[rev-vdW-DF2] Al(C2H5)Cl2/θ-CuAl2(001) (Al-terminated) (remark: this method missed its lab check on binding energies): harmonic free energy of adsorption at 10 Pa (200 °C) = -0.36 eV, harmonic free energy of adsorption at 10 Pa (300 °C) = -0.09 eV, harmonic free energy of adsorption at 10 Pa (400 °C) = 0.18 eV
[HSE06 on r2SCAN+rVV10 geometries] vacuum-separated ZrO2 (011) slab containing 5 cation planes and constructed from the nonpolar orthorhombic structure (space group Pbcn), Miller indices referred to a 5.0 × 5.6 × 5.2 Å cell, clean surface (remark: not checked against measurements): energy of the crystal that it was cut from relative to the bulk monoclinic (P21/c) phase = 112.1 meV per cation
[HSE06-D3(BJ)//r2SCAN+rVV10] clean Si(001)-2×1, reaction SiH2(g) → SiH2* (addition to dangling bonds; the Si atom bridges the two sites) at the two atoms of one dimer (bare Ge and bare Ge), 2.36 nm² cell (remark: not checked against measurements; a structure isn't fully relaxed): reaction energy (from the separated reactants to the product) = -3.20 eV
[HSE06] SiO2 on Si(001) under 1.5% biaxial compression, Si atom (bonded to 3 O at 1.63 to 1.64 Å and 1 Si at 2.43 Å; 1.4 Å into the amorphous SiO2 from the interface) in a stack (remark: one small model of the interface): intrinsic-atomic-orbital (IAO) charge of Si (ground state) = 1.50 e
[scalar-relativistic r2SCAN] free pair of neutral vanadium and arsenic atoms, unrestricted formalism, lowest electronic state obtained (remark: spin-contaminated, so the true ground state's may differ): net number of unpaired spins (2 Å apart) = 2
[B2GP-PLYP-D3(BJ)//ωB97X-D3(BJ)] gaseous Co(tBu-dad), name: (1,4-di-tert-butyl-1,4-diazabutadiene)cobalt (remark: not checked against measurements; a ground state's spin is unsure; an electronic state is unsure): vertical ionization energy = 6.04 eV
[ωB97X-D3(BJ)] gaseous SnH2(CO), name: carbonyldihydridotin: Sn-H distance (center to ligand) = 1.763 Å, Sn-C distance = 2.409 Å, C-Sn-H angle = 80 degrees, H-Sn-H angle = 92 degrees
[r2SCAN] low-density amorphous InGaZnO4 (5.24 g/cm³), O atom (bonded to 2 In, 1 Ga and 1 Zn; 2.84 Å from the defect) at interstitial H (charge +1; as a hydroxyl; nearest metals Zn at 2.5 Å, Zn at 2.5 Å, In at 2.8 Å, In at 2.8 Å and Ga at 2.9 Å) (remark: such values missed their lab check; a learned potential made the glass; includes a lasting rearrangement of the glass): quadrupole coupling C_Q of ¹⁷O = 2.13 MHz, field-gradient asymmetry η = 0.34
[r2SCAN ΔSCF on HSE06 geometries] amorphous InGaZnO4 with an amorphous SiO2 overlayer (model #2), O atom (bonded to 1 W at 1.74 Å and 1 Ga at 2.01 Å with an angle of 140°; bonded to the added W; 6.1 Å into the amorphous InGaZnO4 from the interface) at W on Ga's site with added H (charge +4; 5.9 Å into the amorphous InGaZnO4 from the interface) in a stack (remark: atoms' shifts narrowly missed their lab check; one small model of the interface; includes a wider rearrangement of the stack): core-level O 1s binding-energy shift (relative to the same atom without the defect) = 1.15 eV
[PBEsol] AlN(10-10) with NH2 and H coadsorbed one per site on all first-layer Al and N atoms respectively, band of the antisymmetric N-H stretch of weakly hydrogen-bonded NH2 bonded to Al (6 modes per cell) at the reacting site before the step N-H* + MoO2Cl2 → N-MoO2Cl* + HCl, cell area 0.9 nm² (remark: not checked against measurements; rough, from few k-points): infrared intensity (per cell, summed over both in-plane directions) = 140 km/mol
[HSE06] a Si dangling bond (backed by two Si and one Ge) with added H near the interface of HfO2/SiO2 on Si0.5Ge0.5(001) strained to Si, 0.6 Å into the Si0.5Ge0.5 from interface 1, the upper (001) face of Si0.5Ge0.5 against SiO2 (remark: one site in one model; a lower structure may be missing; includes a wider rearrangement of the stack; this method missed its lab check): binding energy (positive if bound) relative to interstitial H 6.7 Å into the Si0.5Ge0.5 (Fermi level at the VBM of Si0.5Ge0.5) = 2.41 eV
[r2SCAN+rVV10] OH-terminated amorphous Al2O3 (7.2 OH nm⁻²), MoO2Br2 adsorbed on a full inhibitor layer of acetylacetone (enol) (bound by Hacac + OH* → C5H7O2* + H2O; 3.6 per nm²), less one molecule per cell,, 1.11 nm² supercell (remark: not checked against measurements; one patch of a glass that a learned potential made; the slab has a lower form): molecular adsorption energy (negative if bound) = -1.10 eV
[optB86b-vdW on r2SCAN geometries] TiC (Fm-3m), gold interstitial (remark: not checked against measurements; it pushes an atom of C off its site): solution energy (against bulk Au) = 7.55 eV
[r2SCAN+rVV10//rev-vdW-DF2] solid Ga(acac)(Me)2, hypothetical molecular crystal isostructural with its indium counterpart, space group P-1, 2 formula units per primitive cell (remark: the same calculation in rev-vdW-DF2 missed its lab check on differences between like compounds): static sublimation energy (no vibrations) = 85.3 kJ/mol, sublimation enthalpy at 298 K = 79.5 kJ/mol
[RPBE + transition-state theory with r2SCAN vibrations] YSi (Cmcm), substitutional Si on the Y sublattice paired with a single Y vacancy (remark: the same calculation in r2SCAN missed its lab check on diffusion in compounds; a lower path may exist): log10 of the defect's own diffusion coefficient in cm²/s at 300 °C (along c) = -15.5
[PBEsol on HSE06 geometries] a-Al2O3 on ZnO(11-20), model's 6 O atoms bonded to three Al and one Zn in the amorphous Al2O3 in a stack (remark: atoms' shifts narrowly missed their lab check; one small model of the interface; includes this model's interface dipole): mean initial-state O 1s binding-energy shift (relative to the mean line inside the ZnO) = -0.46 eV, lowest initial-state O 1s binding-energy shift (relative to the mean line inside the ZnO) = -0.83 eV, highest initial-state O 1s binding-energy shift (relative to the mean line inside the ZnO) = -0.08 eV